{"formula": "La4Mg7Ge6", "sg": "C2/m", "xc": "r²SCAN", "energy above competing phases [meV/atom]": -4, "states at Fermi level [per eV per atom]": 0.29}
{"formula": "CaSiF6", "sg": "P63/m", "xc": "r²SCAN", "energy above competing phases [meV/atom]": 14}
{"formula": "α-Al4SiC4", "xc": "r²SCAN", "energy above competing phases [meV/atom]": 51, "cohesive energy [eV/atom]": 5.69}
{"formula": "GeWO4", "sg": "C2/m", "xc": "r2SCAN+rVV10", "remark": "with spin-orbit coupling", "energy above competing phases [meV/atom]": 42}
{"formula": "AsTe2", "sg": "C2", "xc": "r2SCAN+D4", "energy above competing phases [meV/atom]": 35}
{"formula": "MnAl30GeO48", "sg": "P1", "xc": "r²SCAN", "energy above competing phases [meV/atom]": 115}
{"formula": "Hf3N4", "sg": "R-3m", "xc": "r²SCAN", "energy above competing phases [meV/atom]": 64}
{"formula": "Na3SbO", "sg": "P21", "xc": "r2SCAN+rVV10", "energy above competing phases [meV/atom]": 37}
{"formula": "Zr6Ge2Si", "sg": "P-62m", "xc": "r²SCAN", "energy above competing phases [meV/atom]": 20, "states at Fermi level [per eV per atom]": 0.48}
{"formula": "Na8Au2Te5Cl30", "sg": "P-1", "xc": "r2SCAN+rVV10", "remark": "with spin-orbit coupling", "energy above competing phases [meV/atom]": 41}
{"formula": "KMoO3", "sg": "Pm-3m", "xc": "r²SCAN", "energy above competing phases [meV/atom]": -1, "states at Fermi level [per eV per atom]": 0.21}
{"formula": "Sc17TaMo2TcO36", "sg": "P1", "xc": "r²SCAN", "energy above competing phases [meV/atom]": 16}
{"formula": "BiScO3", "sg": "R3c", "xc": "r²SCAN", "remark": "with spin-orbit coupling", "energy above competing phases [meV/atom]": 33}
{"formula": "Hg4Hf5N4", "sg": "R-3m", "xc": "r²SCAN", "energy above competing phases [meV/atom]": 63, "cohesive energy [eV/atom]": 5.22, "states at Fermi level [per eV per atom]": 0.32}
{"formula": "ScMoGe", "sg": "Pnma", "xc": "r²SCAN", "energy above competing phases [meV/atom]": -5}
{"formula": "Al7O2", "sg": "P-3m1", "xc": "r2SCAN+rVV10", "energy above competing phases [meV/atom]": 98, "states at Fermi level [per eV per atom]": 0.27}